With r2SCAN+rVV10, we obtain for a restructured bare (001) surface of monoclinic HfO2 following uptake of 11.4 HBr per nm² (1.05 nm² surface cell) (remark: a rebuilt layer, which a real surface needn't reach; from a provisional projection) a mean Br-Hf ICOHP (added Br bonded to 1 Hf) of -4.39 eV and a mean Br-Hf bond order ICOBI (added Br bonded to 1 Hf) of 0.87.